Crystal, Case, Functional, Remark, Result
beta-Si3N4, "Mg atom occupying a Si lattice site, charge -1, Cs symmetry, local vibrational mode: the 3rd highest of 3, mostly of atoms other than the defect's Mg, in a phonon gap", r2SCAN meta-GGA, "its lab check passed, but had no case like this; may lie within the host's longitudinal optical band", harmonic vibrational frequency 758 cm-1; ω_harm (²⁶Mg substituted for ²⁴Mg at the defect Mg) 756 cm-1
hydroxyl-terminated beta-Ga2O3(010) with 5.8 terminal and 5.8 bridged OH per nm², "band of the antisymmetric Ga-O stretch of OH bonded to two Ga (mixed with the skeletal bend at OH bonded to two Ga; Ga-O stretch of OH bonded to Ga; 8 modes per cell), computational cell 1.4 nm² in area", rev-vdW-DF2, "such values missed their lab check in r2SCAN+rVV10; less sure, as it couples to atoms that were held", intensity-weighted average harmonic wavenumber 568 cm-1